Calculations on the Hf(NH2)F2*-to-Hf(HF)(NH)F* step over the Hf/N-terminated HfN(100) facet with optB88-vdW//rev-vdW-DF2 (remark: this method puts whole depositions too far uphill) yield a reaction energy (each species adsorbed separately) of 2.09 eV.
Calculations on the reaction O-H* + O-Pd(acac)* → (O)2Pd* + Hacac (later ligand exchange; following O-H* + Pd(acac)2 → O-Pd(acac)* + Hacac; the grafted Pd is bonded to one O and one OH of the surface) on SiO2 (amorphous, OH coverage 4.1 nm⁻²) (slab area 1.45 nm² per cell) with r²SCAN+rVV10 (remark: not checked against measurements; may be largely strain; one patch of a glass that a learned potential made; the initial surface has a lower form) yield a reaction energy (to the separated products) of 3.50 eV and a reaction energy (to the adsorbed products, before desorption) of 0.72 eV.
Calculations on the reaction O-H* + O-InMe2* → (O)2InMe* + CH4 (later ligand exchange; following O-H* + InMe3 → O-InMe2* + CH4; the grafted In is bonded to one O and one OH of the surface) on hexagonal wurtzite ZnO(0001) surface hydroxylated with 5.6 bridge-bonded OH per nm² (periodic surface cell, 1.08 nm²) with rev-vdW-DF2//r²SCAN+rVV10 (remark: not checked against measurements; may be largely strain; the polar slab has an unscreened field) yield a reaction energy (to the separated products) of 0.37 eV, a reaction energy (to the adsorbed products, before desorption) of 0.20 eV and a desorption energy of the gaseous product of 0.17 eV.
Calculations on the breakdown of surface-bound SiCl3CH3 to adsorbed CH3 and SiCl3 fragments on (010)-oriented ScSi (Sc/Si surface termination, unit cell edges c < a < b) with rev-vdW-DF2 (remark: not checked against measurements) yield a reaction energy (each species adsorbed separately) of -1.39 eV.
Calculations on the reaction Co(iPr-amd)2* → Co(CH3CH(CH3)NC(CH2)NCH(CH3)CH3)(iPr-amd)* + H* on Co/Si-terminated CoSi2(110) (iPr-amd: N,N'-diisopropylacetamidinate) with rev-vdW-DF2 (remark: this method puts whole depositions too far uphill) yield a reaction energy (each species adsorbed separately) of -0.19 eV.
With rev-vdW-DF2, we obtain for the reaction Hdmap* → dmap* + H* on Al/Cu-terminated θ-CuAl2(101) (Hdmap: 1-dimethylamino-2-propanol, dmap: 1-dimethylamino-2-propoxide) (remark: not checked against measurements) a reaction energy (each species adsorbed separately) of -0.94 eV.
With optB88-vdW//rev-vdW-DF2, we obtain for the reaction Si2H6* → 2 SiH3* on Ir(111) precovered with 2.5 Me-amd per nm² (1.61 nm² cell, Me-amd: N,N'-dimethylacetamidinate) (remark: not checked against measurements; it may split as it lands; a bond is so stretched that an adsorbate may be little more than its pieces) a reaction energy (each species adsorbed separately) of -3.30 eV.
With RPBE//r²SCAN+rVV10, we obtain for the reaction O-H* + O-Al(NMe2)2* → (O)2Al(NMe2)* + HNMe2 (later ligand exchange; following O-H* + Al(NMe2)3 → O-Al(NMe2)2* + HNMe2; the grafted Al is bonded to one O and one OH of the surface) on hydroxylated α-Al2O3(0001) surface bearing 15.3 bridging OH per nm² (slab area 1.37 nm² per cell) (remark: not checked against measurements) a reaction energy (to the separated products) of -0.53 eV, a reaction energy (to the separated products, at the best site found) of -1.15 eV, a reaction energy (to the adsorbed products, before desorption) of -0.17 eV and a desorption energy of the gaseous product of -0.36 eV.
With rev-vdW-DF2//r²SCAN+rVV10, we obtain for the reaction Cl* + H* → HCl (ligand's removal by adsorbed hydrogen; following HCl → Cl* + H*) on bare Co(0001) surface (periodic surface cell, 0.84 nm²) (remark: not checked against measurements) a reaction energy (to the separated products) of 1.98 eV, a reaction energy (to the adsorbed products, before desorption) of 1.77 eV and a desorption energy of the gaseous product of 0.22 eV.
Calculations on the reaction SiH4(g) → SiH3* + H* (dissociative adsorption; SiH3 goes to the N atom and H to the In atom) at two bonded surface atoms (bare In and bare N) on InN(11-20) clean surface (periodic surface cell, 1.40 nm²) with RPBE//r²SCAN+rVV10 (remark: not checked against measurements) yield a reaction energy (from the separated reactants to the product) of -1.16 eV.
Calculations on the reaction HCHO* → HCO* + H* on Rh(111) precovered with 1.9 (EtCp) per nm² (1.57 nm² cell) with RPBE//rev-vdW-DF2 (remark: not checked against measurements) yield a reaction energy (each species adsorbed separately) of -0.55 eV.
With ωB97M-V//r²SCAN+rVV10, we obtain for the etch step HF(g) → F (on 1 W) + H (on 1 O) (HF splitting its H-F bond, starting over W and O) on m-WO3(001), clean surface (1.08 nm^2 surface supercell) (remark: not checked against measurements; the product is barely a minimum) a reaction energy (from the separated reactants to the product) of -0.60 eV.
With rev-vdW-DF2, we obtain for H2* → 2 H* on acac-precovered Ru(10-15) (2.4 acac/nm²) (1.69 nm² cell, acac: acetylacetonate) (remark: not checked against measurements; it may split as it lands) a reaction energy (each species adsorbed separately) of -0.58 eV.
With RPBE//rev-vdW-DF2, we obtain for the reaction Ti(N(CH3)2)2Cl* → Ti(N(CH3)2)2* + Cl* on Si/Ti-terminated C54-TiSi2(131) (axes a < b < c) (remark: this method puts whole depositions too far uphill) a reaction energy (each species adsorbed separately) of -0.01 eV.
With RPBE//r²SCAN+rVV10, we obtain for the etch step H(g) → H (on its neighbour Si), with the surface's Ge-Si parted (the first reaction of H• near the Ge-Si back bond of (*Si)2GeH2; once the site has reacted with 1 H2) on Si0.5Ge0.5(100)-(2×1), with one H on each dimer atom (near the site: one Si atom starts bonded to Si at 2.36, Ge at 2.38, Ge at 2.39, Ge at 2.40 Å, 1.22 nm² cell) (remark: not checked against measurements; one random arrangement of the alloy) a reaction energy (from the separated reactants to the product) of -0.96 eV.
With HSE06-D3(BJ)//r²SCAN+rVV10, we obtain for the reaction H* + H* → H2(g) (recombinative desorption) at two top atoms that face each other across a trough (In-H and Sb-H) on otherwise bare InSb(110) (periodic surface cell, 1.80 nm²) (remark: not checked against measurements) a reaction energy (to the separated products) of -0.59 eV, a reaction energy (to the adsorbed products, before desorption) of -0.69 eV and a desorption energy of the gaseous product of 0.10 eV.
With RPBE//rev-vdW-DF2, we obtain for the reaction Ni(Me-amd)2* + O* → Ni(CH3NC(CH3)NCH2)(Me-amd)* + OH* on Ni(111) (Me-amd: N,N'-dimethylacetamidinate) (remark: this method puts whole depositions too far uphill) a reaction energy (each species adsorbed separately) of 0.13 eV.
Calculations on the reaction CH2CHCHC* → CHCHCHC* + H* on Si-terminated HfSi(210) (axes b < c < a) with rev-vdW-DF2 (remark: not checked against measurements) yield a reaction energy (each species adsorbed separately) of -0.03 eV.
Calculations on AlHI* → AlI* + H* on the Al-terminated D0₂₃ ZrAl3(110) surface with RPBE//rev-vdW-DF2 (remark: this method puts whole depositions too far uphill) yield a reaction energy (each species adsorbed separately) of 0.07 eV.
With rev-vdW-DF2, we obtain for Ni(CH2CHCH2)(CH2CHCH)(a) → Ni(CH2CHCH2)(a) + CH2CHCH(a) at the Al-terminated NiAl(100) surface (remark: this method puts whole depositions too far uphill) a reaction energy (each species adsorbed separately) of -0.40 eV.
With rev-vdW-DF2, we obtain for the reaction CH2C(O)CHC(CH2)O* + O* → CH2C(O)CHC(CH)O* + OH* on the Pt(111) surface (remark: not checked against measurements) a reaction energy (each species adsorbed separately) of 0.17 eV.
Calculations on the reaction SiH3CH3* → CH3* + SiH3* on Ru/Si-terminated CsCl-type RuSi(110) precovered with 8.2 CH3 per nm² (cell cross-section 0.97 nm^2) with r²SCAN+rVV10//rev-vdW-DF2 (remark: not checked against measurements; the surface itself rearranges; the layer rearranges into a higher form than its reference, and a lower one may exist) yield a reaction energy (each species adsorbed separately) of 1.11 eV.
With optB88-vdW//rev-vdW-DF2, we obtain for the reaction Ni(tmeda)Cl* → Ni(tmeda)* + Cl* on Ni/Si-terminated NiSi(010) (axes b < a < c) (tmeda: tetramethylethylenediamine) (remark: this method puts whole depositions too far uphill) a reaction energy (each species adsorbed separately) of -0.48 eV.
Calculations on the elementary step Al(Me-amd)(C2H5)* → Al(C2H5)* + Me-amd* on the Al/Ru-terminated RuAl (110) facet (Me-amd: N,N'-dimethylacetamidinate) with optB88-vdW//rev-vdW-DF2 (remark: this method puts whole depositions too far uphill) yield a reaction energy (each species adsorbed separately) of 0.09 eV.